Calculated properties

Calculations on aqueous [Ge(C2H5NO2)(OH)(H2O)]⁺ (trigonal pyramidal, singlet, ligand bound by 1 carboxyl O, protonated at amine N; ligand, in any protonation state: glycinate) with B3LYP-D4/C-PCM with no outer waters yield a bond length from Ge to the ligand's carboxyl O of 2.012 Å, a bond length from Ge to hydroxide of 1.845 Å and a bond length from Ge to water of 2.140 Å.